Within r2SCAN shifted to the HSE06 gap, GaH2NpO6 (space group #2) is found to have a refractive index at 589 nm for light polarized at 53° to b of 1.85, a refractive index at 589 nm for light polarized at 18° to a of 2.25 and a refractive index at 3° from [001] at a wavelength of 589 nm of 2.29.
NiPd2Sb4 (space group #12) was studied in r²SCAN, where its N(EF) equals 0.41 per eV per atom.